Computed values

Formula  Space group  System  Method  Remark  Result  experiment
TaW3  Cmmm, orthorhombic  -  EAM (force field)  -  volume 16.3 Å3/atom  -
K2PtBr4  P4/mmm, tetragonal  (001) plane strained biaxially by -1%  LAK  doubtful  orientationally averaged effective hole mass (harmonic average) 3.424 mₑ  -
half-Heusler TiCoSb  F-43m, cubic  under an applied pressure of 2 GPa  PET-OMAD-S (machine-learned potential)  -  volume 16.2 Å3/atom  -
RbBr  Fm-3m  on the lattice of RbI  DFT (LDA)  -  bulk elastic modulus 6 GPa  unstrained RbBr (NaCl structure, Fm-3m): bulk modulus = 13 GPa (298 K, adiabatic)
La3YS4  Pm-3m, cubic  -  PET-OMAD-S (machine-learned potential)  -  polycrystalline transverse sound velocity 2.305 km/s; Debye temperature from elastic constants 268.7 K  -
Rb3VO8  I-42m, tetragonal  -  PET-OMAD-S (machine-learned potential)  -  modulus of rigidity (Hill average) 14.95 GPa; Hill Young's modulus EH 39.07 GPa; second-order elastic constant C11 75.48 GPa; second-order elastic constant C12 21.84 GPa; second-order elastic constant C13 18.11 GPa; second-order elastic constant C33 45.37 GPa  -
Ta3VC4  Cmmm, orthorhombic  -  DFT-PBEsol  without LO-TO splitting  top zone-centre optical mode 753 cm⁻¹  -
MoWC2  R-3m, rhombohedral  -  DFT-r2SCAN  -  volume 10.4 Å3/atom  -
Cd2TeSe  Cm, monoclinic  -  DFT-PBEsol  -  mass per unit volume 5.750 g/cm3; mean nearest-neighbour distance 2.688 Å; lattice parameter along the a axis 16.46 Å; b lattice parameter 4.456 Å; lattice parameter c 7.684 Å; conventional unit cell angle β 117.8 degrees  -
GaAl2As3  P3m1  -  GW (G0W0 from PBE)  -  calculated minimum vertical band gap 1.886 eV  -
CdCl2  R-3m, rhombohedral  -  PBE+D3(BJ)  -  lattice parameter along the a axis 3.858 Å; lattice parameter c 17.46 Å; mass per unit volume 4.057 g/cm3; mean nearest-neighbour distance 2.655 Å; minimum first-shell distance around Cd 2.655 Å; maximum first-shell Cd–neighbour separation r_max 2.655 Å  a = 3.854, c = 17.46 Å (hexagonal), density = 4.05 g/cm³ (hexagonal)
TaCu2Ga  Fm-3m, cubic  -  DFT-PBEsol  -  enthalpy of formation 0.09 eV/atom  -